DFT results

| Crystal | Space group | Case | Functional | Remark | Result |
|---|---|---|---|---|---|
| hexagonal Y₄ZnN₃ | P6₃/mmc | neutral vacant N site (site 1 of 2), 48-atom supercell, referenced to the pure elements | HSE06 hybrid DFT | doubtful: it includes the strain energy of another functional's geometry | E_f 3.89 eV |
| orthorhombic BaSrSnO₄ | Cmc2₁ | - | DFT-LDA | - | mh* (harmonic average over directions) 2.117 m_0 |
| WMoSSe₃ | - | neutral vacant Se site (site 1 of 3) in a sheet, 36-atom supercell | optB88-vdW | doubtful | electron affinity 4.71 eV |
| CaHg | - | thin (110)-oriented layer, thickness ≈ 10 Å | DFT-LDA | - | electronic DOS in a window of about ±0.2 eV centered on the Fermi energy 0.754 states/eV per atom |
| orthorhombic Au₁₃Ag₃ | Amm2 | neutral antisite Ag on the Au sublattice (site 7 of 7), 32-atom supercell | HSE06 hybrid DFT | - | electronic DOS in a window of about ±0.4 eV centered on the Fermi energy 0.233 states/eV per atom |
| tetragonal V₂Pd | P4/nmm | - | HSE06 hybrid DFT | - | electronic DOS in a window of about ±0.4 eV centered on the Fermi energy 0.644 states/eV per atom |
| rhombohedral Al₃B₂As₅ | R3m | (112̄0) surface plane, 7.5 Å slab | DFT (PBEsol) | - | surface energy per unit area 0.62 J m-2 |
| rhombohedral Y₈As₄P₃S | R3̄m | neutral vacant Y site (next to 3 As, 2 P and 1 S), 32-atom supercell | optB88-vdW | - | electronic DOS in a window of about ±0.4 eV centered on the Fermi energy 0.227 states/eV per atom |
| CuMoO4 | Cmcm | - | PBEsol+U | - | maximum site-projected spin moment 0.721 μB |
| TlSe-type InGaTe₂ | - | - | BLYP | - | calculated ε(lowest unoccupied) − ε(highest occupied) 0.000 eV |
| monoclinic FeCoNi₂ | Pm | - | DFT (PBEsol) | doubtful: it relaxed to a cell whose proportions differ from the given one's by over 8% | magnetic moment 1.34 μB/atom |
| orthorhombic TlO4Cl | Pnma | (100) surface, 9.3 Å film | HSE06 hybrid DFT | - | surface energy per unit area 0.11 J m-2 |
| hexagonal Y₃CuAl₃Ge₂ | P6̄2m | (101̄0) surface plane, 18.1 Å slab | HSE06 hybrid DFT | doubtful: it includes the strain energy of another functional's geometry | surface energy per unit area 1.16 J m-2 |
| monoclinic Zr₃TiTe₈ | C2/m | neutral vacant Te site (site 3 of 4), 24-atom supercell, referenced to the pure elements | r2SCAN+D3(BJ) | - | E_f 3.10 eV |
| tetragonal Ta₂NbCo₂Cu | I4/mmm | - | HSE12s | doubtful: it includes the strain energy of another functional's geometry | energy of mixing ΔE_mix (reference states: Ta₃Co₂Cu and Nb₃Co₂Cu, both in space group P4/mmm) -15.04 meV/atom |
| monoclinic YLuSc₂Ta₄O₁₆ | C2 | - | r2SCAN meta-GGA | - | mh* (harmonic average over directions) 2.095 m_0; energy of mixing ΔE_mix (reference states: LuScTa₂O₈ and YScTa₂O₈, both in space group C2) 0.157 meV/atom |